Simulation summary

At the r2SCAN level, the (100) surface of Fe6CoRh5 (Immm) shows a specific surface energy of 2.1 J m-2.

According to r2SCAN, Cr2FeP3 (Pnma) has a density ρ of 5.54 g/cm3, an energy relative to competing phases of 62 meV per atom, a cohesive energy of the solid of 4.10 eV atom⁻¹ and an electronic density of states at the Fermi level N(EF) of 0.41 per eV per atom.

At the a learned potential, harmonic, on a structure that the potential relaxed and DFT didn't level, Pb5Ti6SnO18 (P4mm) (element: Sn) shows a frequency of the softest zone-centre optic mode with a machine-learning interatomic potential (negative when imaginary) of -21 cm^-1, a MLIP highest zone-center phonon frequency without the non-analytical correction of 898 cm^-1, a lowest vibrational wavenumber among modes that double the unit cell (machine-learned force field, negative when imaginary) of -21 cm^-1, a wavenumber of the largest imaginary mode from a machine-learned force field (written as negative, 0 if absent) of -21 cm^-1 and a MLIP maximum phonon frequency of 931 cm^-1.

According to BEEF-vdW against the same mixture relaxed again, TaRhZn (P4/nmm) (compare: mixture) has a BEEF-vdW decomposition energy ΔEd (compound minus competing-phase mixture) of -22 meV per atom.

According to G₀W₀@HSE06, Na2Cd3S6 (P-4m2) (start: HSE06) has a smallest direct quasiparticle gap from G0W0 on top of HSE06 of 1.85 eV and a smallest vertical gap relative to the band gap Eg, both from HSE06-based G₀W₀ of 0.02 eV.

At the r2SCAN+rVV10 level, MoTcBr7 (P2/c) shows a heat of formation of -0.6 eV atom⁻¹.

According to r2SCAN, In3Ge2 (P-3m1) has a density ρ of 6.05 g/cm3, a cohesive energy of the solid of 2.92 eV atom⁻¹ and an electronic density of states at the Fermi level N(EF) of 0.28 per eV per atom.

According to r2SCAN, GeRuO3 (Cmc2_1) has a density ρ of 7.32 g/cm3, an energy relative to competing phases of 53 meV per atom, a cohesive energy of the solid of 5.14 eV atom⁻¹ and an electronic density of states at the Fermi level N(EF) of 0.25 per eV per atom.